rev-vdW-DF2 run on magnesium adatom on free-standing monolayer hexagonal BN (remark: such values missed their lab check) finished: transition level above valence band (+1/0) = 0.35 eV, transition level relative to the vacuum level (+1/0) = -5.63 eV
DD-PBE0 on HSE06 geometries run on alpha-quartz SiO2 in P3221, N on O's site next to interstitial F, charge +1, spin 1/2, about C1 symmetry, nucleus: F with 1 N at 1.33 Å, part of the defect, 1.33 Å from the atom with the most spin finished: isotropic ¹⁹F hyperfine coupling a = 234 MHz, axial ¹⁹F hyperfine coupling b (A∥ = a + 2b) = 319 MHz, net spin on the atom (in its Voronoi cell) = 0.127 electrons
PBEsol on r2SCAN geometries run on tungsten in Im-3m, glide on (110) with slip vector 1/2[1-11], 3% out-of-plane compression, with work against the resulting constant stress counted in the energy (remark: not checked against measurements) finished: unstable stacking fault energy (relaxed only along the normal) = 2115 mJ/m²
HSE06 run on interstitial H in a stack of orthorhombic Hf0.5Zr0.5O2 between TiN(111) electrodes, 8.0 Å from the electrode's outer plane at interface 1, in the orthorhombic Hf0.5Zr0.5O2, 6.3×10¹³ per cm² (remark: one site in one model; includes a wider rearrangement of the stack; run without spin; only one void was searched; not checked against measurements) finished: formation energy at the electrode's Fermi level (against H2 molecules) = 0.30 eV
r2SCAN run on monoclinic hafnium oxide, F-H pair (F_i–H_i), q = +1, point group C1 finished: bond length H-O (at the defect) = 0.973 Å, distance H···O (to the nearest acceptor that the defect's H faces) = 1.85 Å, bond length F-O (the shortest at the defect) = 2.143 Å, net spin moment = 1 μB
r2SCAN run on Cl segregant at the Ta-terminated Mo(110)/WC-type TaN(0001) coincidence interface, solute coverage 1 atom per 1.05 nm², 15:14 coincidence cell, 0.4° rotation, TaN strained 1.4% and -0.7% (remark: this method missed its lab check; an idealized interface, with no sites tried inside the TaN; the host has moments that may be an artifact) finished: Rice-Wang change in the work of separation per solute atom (negative if embrittling) (solute on the Mo fracture surface) = -5.64 eV, change in the work of separation per area (solute on the Mo fracture surface) = -0.86 J/m²
scalar-relativistic CCSD(T) run on isolated F⁰–Os⁰ atom pair, lowest-energy state found, classical scattering from the repulsive branch, as a function of c.m. collision energy (remark: not checked against measurements) finished: momentum-transfer cross section (at 100 eV) = 2.95 Å², momentum-transfer cross section (at 300 eV) = 1.84 Å²
scalar-relativistic r2SCAN run on an isolated pair of neutral Nb and Au atoms, lowest electronic state found, spin-unrestricted finished: net number of unpaired spins (1.4 Å apart) = 4, net number of unpaired spins (1.5 Å apart) = 4, net number of unpaired spins (1.6 Å apart) = 4, net number of unpaired spins (1.8 Å apart) = 4, net number of unpaired spins (2 Å apart) = 4, net number of unpaired spins (2.2 Å apart) = 4
ωB97M-V//ωB97X-D3(BJ) run on gas-phase dissociative electron attachment e⁻ + tBuOH → (CH3)2COH + CH3⁻, parent molecule: tert-butanol (remark: not checked against measurements) finished: thermochemical threshold energy at 0 K = 3.56 eV
r2SCAN run on Cl-doped Σ3 (111)[1-10] symmetric tilt grain boundary of fcc Ir, A = 0.77 nm² per solute (remark: not checked against measurements) finished: free-surface segregation energy from a substitutional site in bulk Ir (negative if bound) (solute at its most stable site on either fracture surface) = -6.27 eV
r2SCAN run on amorphous In-Ga-Zn oxide (In:Ga:Zn = 2:1:1), Ga atom (bonded to 4 O; 3.85 Å from the defect) at an O vacancy holding one H (charge -1; as H on metal; the missing O was bonded to 1 In, 1 Ga and 1 Zn; nearest metals In at 2.2 Å, In at 2.6 Å, Ga at 3.3 Å, Zn at 3.6 Å and Ga at 3.8 Å) (remark: such values missed their lab check; a learned potential made the glass; it may ionize in a larger cell; metals trap two of the electrons, and in HSE06 such forms are almost never as stable as charge +1; includes a lasting rearrangement of the glass) finished: quadrupole coupling C_Q of ⁷¹Ga = 10.1 MHz, field-gradient asymmetry η = 0.52
rev-vdW-DF2//r2SCAN+rVV10 run on NiAl(110) with 1.1 Cl per nm² on its terrace, etch step *Ni + *Cl → NiCl(g) (the Ni is an adatom, and takes Cl from the terrace), 0.92 nm² cell (remark: not checked against measurements; another form of the site takes a further ligand with no barrier) finished: activation barrier = 0.01 eV, reverse barrier (from the adsorbed products) = 0.46 eV